Simulation summary

Q: What does r²SCAN give for the N_O defect (site 2 of 2) in a sheet of Co₂TeO₃Cl₂ (1 in 12)?
A: The cell spin magnetic moment is 23 Bohr magnetons and the largest single-site spin moment (m_max) is 2.623 Bohr magnetons.

Q: What does rVV10 give for the Cr_Pt defect in PtZrHfSe₆ (Cm, no. 8) (25% Cr) (remark: doubtful: the moment doesn't fit the electron count, so bands are partly filled on this k-mesh)?
A: The cell spin magnetic moment is 2.78 Bohr magnetons and the largest single-site spin moment (m_max) is 2.722 Bohr magnetons.

Task: estimate the r²SCAN result for Pb substituting for Ti (site 2 of 2) in Th2S3-type Ti2O3 (Pnma) (1 in 16).
Answer: cell spin magnetic moment 0.000 Bohr magnetons and largest single-site spin moment (m_max) 0.001 Bohr magnetons

Q: What does PBEsol+D3 give for the neutral Gaᵢ defect in GaBP₂ (Pmc2₁, no. 26) (32-atom cell) (remark: doubtful)?
A: The cell spin magnetic moment is 0.293 Bohr magnetons and the largest single-site spin moment (m_max) is 0.043 Bohr magnetons.

Task: estimate the r²SCAN result for B substituting for Ge in rutile GeO2 (P42/mnm) (25% B).
Answer: cell spin magnetic moment 1 Bohr magnetons and largest single-site spin moment (m_max) 0.324 Bohr magnetons

Q: What does GGA-PBEsol give for the F_O defect (site 1 of 2) in PuNa₅O₆ (C2/m, no. 12) (1 in 18)?
A: The cell spin magnetic moment is 4 Bohr magnetons and the largest single-site spin moment (m_max) is 1.890 Bohr magnetons.

Q: What does DFT-LDA give for Cd substituting for Y in fergusonite YNbO4 (C2/c) (1 in 4) (remark: doubtful: the moment doesn't fit the electron count, so bands are partly filled on this k-mesh)?
A: The cell spin magnetic moment is 0.688 Bohr magnetons and the largest single-site spin moment (m_max) is 0.037 Bohr magnetons.

Q: What does DFT-LDA give for the Ir_Pb defect in massicot (plumbous oxide) (1 in 16)?
A: The cell spin magnetic moment is 1 Bohr magnetons and the largest single-site spin moment (m_max) is 0.650 Bohr magnetons.

Task: estimate the r²SCAN result for the Cu_Pd defect in a sheet of SnPdSe₄ (1 in 6).
Answer: cell spin magnetic moment 0.995 Bohr magnetons and largest single-site spin moment (m_max) 0.194 Bohr magnetons

Q: What does HSE give for the neutral V_O defect (next to 3 Cr and 2 Fe) in CaTi2O4-type ferrous chromite (42-atom cell)?
A: The cell spin magnetic moment is 0.000 Bohr magnetons and the largest single-site spin moment (m_max) is 3.539 Bohr magnetons.

Q: What does PBEsol+SOC give for the Fe_Si defect in orthorhombic silicon(IV) sulfide (1 in 16)?
A: The cell spin magnetic moment is 3.984 Bohr magnetons, the largest single-site spin moment (m_max) is 2.886 Bohr magnetons and the maximum on-site orbital magnetic moment (absolute value) is 0.043 Bohr magnetons.

Q: What does DFT-LDA give for a neutral Cs vacancy in Cs2MgCrH6 (P-3m1) (30-atom cell)?
A: The cell spin magnetic moment is 7 Bohr magnetons and the largest single-site spin moment (m_max) is 2.080 Bohr magnetons.